Relaxed structures from a DFT study of Ru on Ti's site in SrTiO3 (I4/mcm)

They can include metastable forms and reference structures, such as a clean host or a free molecule. Learned potentials proposed many of the starting structures, and made any amorphous part.

A periodic cell (O78RuSr26Ti25, charge -1, net moment 1 μB), relaxed in HSE06:
130
Lattice="11.0356 -5.5178 0 8.2767 8.2767 3.913 -2.7588 2.759 11.7386" pbc="T T T"
O 8.297 -2.655 1.915
O 5.531 -0.068 1.905
O 11.057 -0.077 1.897
O 2.795 2.855 1.913
Sr 11.016 -2.77 1.959
Sr 2.732 -0.004 1.957
Sr 8.244 -0.006 1.963
Sr 5.487 2.761 1.966
O 4.102 1.319 3.81
O 9.624 1.317 3.81
O 15.132 1.314 3.819
O 1.352 1.461 3.841
O 6.867 1.455 3.798
O 12.38 1.46 3.792
O 9.632 6.808 3.841
O 6.814 6.936 3.827
O 9.611 -4.188 3.853
Ti 8.229 -2.766 3.933
O 4.24 -1.435 3.932
O 9.756 -1.432 3.921
O 6.989 -1.299 3.924
O 12.513 -1.305 3.915
Ti 5.472 -0.005 3.939
Ti 10.989 -0.002 3.936
Ti 2.733 2.777 3.93
Ti 8.228 2.757 3.93
Ti 13.746 2.757 3.928
O 4.235 4.078 3.932
O 9.757 4.077 3.929
O 15.265 4.088 3.925
O 6.997 4.203 3.912
O 12.513 4.208 3.916
Ti 5.503 5.55 3.929
Ti 10.988 5.513 3.904
O 8.284 -2.817 5.813
O 5.548 0.106 5.812
O 11.076 0.092 5.807
O 2.789 2.701 5.825
O 8.297 2.687 5.813
O 13.818 2.687 5.81
O 5.541 5.58 5.837
O 11.087 5.592 5.836
Sr 11.009 -2.772 5.856
Sr 2.717 0.01 5.864
Sr 8.24 0 5.872
Sr 13.778 -0.003 5.871
Sr 5.483 2.776 5.873
Sr 11.004 2.766 5.871
Sr 16.549 2.76 5.858
Sr 8.247 5.534 5.859
Sr 13.767 5.514 5.868
O 8.283 8.209 5.924
O 6.85 -1.429 7.71
O 9.622 -1.297 7.702
O 1.34 4.074 7.724
O 6.867 4.073 7.733
O 12.389 4.068 7.736
O 4.1 4.215 7.742
O 9.625 4.213 7.714
O 15.14 4.215 7.714
Ti 8.231 -2.752 7.846
Ti 5.467 -0.004 7.845
Ti 10.99 -0.002 7.843
O 1.483 1.326 7.85
O 7.004 1.323 7.84
O 12.523 1.316 7.825
O 4.237 1.46 7.826
O 9.762 1.452 7.822
O 15.28 1.453 7.824
Ti 2.72 2.762 7.844
Ti 8.227 2.758 7.848
Ti 13.746 2.753 7.845
Ti 5.478 5.53 7.843
Ti 10.986 5.516 7.827
Ti 8.242 8.278 7.77
O 6.987 6.828 7.875
O 9.763 6.959 7.858
O 8.287 -2.676 9.672
O 5.523 -0.056 9.719
O 11.058 -0.069 9.717
O 2.784 2.848 9.734
O 8.32 2.843 9.725
O 13.829 2.827 9.721
O 5.532 5.441 9.741
O 11.067 5.433 9.735
Sr 2.727 -0.002 9.785
Sr 8.248 0 9.792
Sr -0.018 2.752 9.775
Sr 5.48 2.759 9.79
Sr 11.004 2.76 9.789
Sr 2.734 5.516 9.791
Sr 8.247 5.531 9.778
Sr 13.761 5.514 9.785
Sr 5.502 8.279 9.773
O 8.319 8.354 9.768
O 4.092 1.33 11.643
O 9.62 1.319 11.636
O 1.34 1.46 11.639
O 6.858 1.467 11.624
O 12.377 1.453 11.623
O 4.107 6.834 11.646
O 6.863 6.974 11.644
O 12.382 6.978 11.622
Ru 8.282 -2.752 11.71
O 15.265 4.07 11.728
O 1.472 4.215 11.743
O 7.003 4.214 11.74
O 12.523 4.207 11.742
Ti 10.986 5.516 11.748
O 9.629 6.828 11.653
Ti 8.227 8.285 11.708
O 6.997 9.73 11.736
O 9.769 -1.413 11.761
O 6.949 -1.266 11.752
Ti 5.503 -0.028 11.763
Ti 11.009 -0.005 11.76
Ti 2.728 2.737 11.761
Ti 8.234 2.754 11.762
Ti 13.756 2.766 11.757
O 4.237 4.084 11.759
O 9.762 4.08 11.755
Ti 5.472 5.514 11.755
O 13.806 2.676 13.635
O 5.557 5.605 13.644
O 11.088 5.602 13.64
Sr 11.014 2.761 13.703
Sr 8.243 5.529 13.689
Sr 13.775 5.521 13.705
O 8.303 8.209 13.653
Sr 5.493 8.283 13.687

A periodic cell (O78RuSr26Ti25, charge -2), relaxed in HSE06:
130
Lattice="11.0356 -5.5178 0 8.2767 8.2767 3.913 -2.7588 2.759 11.7386" pbc="T T T"
Sr 2.755 0.03 1.94
Sr 5.514 2.786 1.945
O 8.198 -2.746 1.986
Sr 11.042 -2.745 1.954
O 5.549 -0.004 2.001
Sr 8.278 0.016 1.956
O 11.075 -0.014 1.995
O 2.705 2.771 2.003
O 9.548 -4.242 3.912
O 4.214 -1.497 3.914
O 9.736 -1.491 3.897
Ti 5.522 0.054 3.916
Ti 11.028 0.053 3.904
O 4.027 1.266 3.904
O 9.548 1.257 3.912
O 15.059 1.263 3.901
Ti 2.765 2.812 3.901
Ti 8.277 2.812 3.893
Ti 13.791 2.815 3.901
O 4.214 4.016 3.92
O 9.738 4.012 3.918
O 15.231 4.044 3.907
Ti 5.519 5.585 3.907
Ti 11.014 5.573 3.894
O 9.628 6.754 3.896
Ru 8.271 8.278 3.937
Ti 8.284 -2.716 3.953
O 6.967 -1.301 3.986
O 12.494 -1.309 3.984
O 6.789 1.447 3.989
O 1.284 1.46 4.012
O 12.301 1.451 3.973
O 6.982 4.192 3.999
O 12.504 4.194 4.001
O 6.751 6.919 3.979
O 8.317 -2.766 5.869
Sr 11.018 -2.72 5.881
Sr 2.763 0.043 5.876
O 5.438 0.006 5.9
Sr 8.272 0.017 5.889
O 10.984 -0.003 5.895
Sr 13.782 0.037 5.868
O 8.321 2.739 5.915
O 13.852 2.727 5.903
O 2.808 2.758 5.919
Sr 5.514 2.791 5.872
Sr 11.036 2.787 5.871
Sr 16.558 2.807 5.872
O 5.442 5.496 5.922
O 10.975 5.497 5.922
Sr 8.277 5.569 5.856
Sr 13.811 5.554 5.867
O 8.331 8.272 5.978
O 6.794 -1.458 7.789
Ti 5.527 0.044 7.84
Ti 11.021 0.032 7.824
O 1.456 1.279 7.83
O 6.972 1.279 7.829
O 12.503 1.276 7.805
Ti 2.763 2.811 7.816
Ti 8.276 2.814 7.81
Ti 13.779 2.802 7.819
O 1.284 4.036 7.821
O 6.801 4.028 7.822
O 12.32 4.02 7.816
Ti 5.52 5.574 7.812
Ti 11.045 5.572 7.81
O 6.974 6.777 7.833
Ti 8.282 8.327 7.796
Ti 8.251 -2.736 7.894
O 9.575 -1.29 7.861
O 15.267 1.448 7.908
O 4.208 1.461 7.893
O 9.739 1.455 7.896
O 4.037 4.209 7.919
O 9.552 4.207 7.897
O 15.071 4.206 7.874
O 9.748 6.958 7.923
O 8.217 -2.748 9.721
Sr 2.77 0.033 9.79
O 5.539 0.005 9.795
Sr 8.28 0 9.806
O 11.096 0.013 9.796
Sr -0.017 2.779 9.795
O 2.683 2.759 9.825
Sr 5.522 2.775 9.793
O 8.216 2.759 9.821
Sr 11.034 2.77 9.794
O 13.735 2.752 9.807
Sr 2.745 5.545 9.794
O 5.571 5.502 9.831
Sr 8.282 5.549 9.786
O 11.095 5.48 9.825
Sr 13.803 5.543 9.798
Sr 5.51 8.319 9.798
O 8.212 8.256 9.836
O 9.787 -1.393 11.723
Ti 11.012 -0.038 11.729
O 4.033 1.315 11.729
O 9.57 1.325 11.733
Ti 2.787 2.763 11.728
Ti 8.292 2.78 11.725
Ti 13.764 2.767 11.737
O 15.252 4.048 11.71
O 4.219 4.051 11.746
O 9.731 4.056 11.744
Ti 5.53 5.55 11.719
Ti 11.038 5.561 11.721
O 4.063 6.811 11.732
O 9.577 6.796 11.719
Ti 8.281 8.324 11.719
O 6.914 -1.235 11.798
Ti 5.573 0.001 11.764
O 1.3 1.452 11.818
O 6.798 1.487 11.798
O 12.343 1.479 11.795
O 1.47 4.235 11.813
O 6.981 4.232 11.82
O 12.505 4.22 11.823
O 6.803 6.971 11.83
O 12.317 6.97 11.805
O 6.989 9.726 11.795
O 13.843 2.731 13.722
Sr 11.031 2.781 13.682
O 5.45 5.509 13.747
O 10.976 5.512 13.733
Sr 13.806 5.55 13.711
Sr 8.285 5.552 13.68
O 8.347 8.243 13.727
Sr 5.5 8.322 13.694
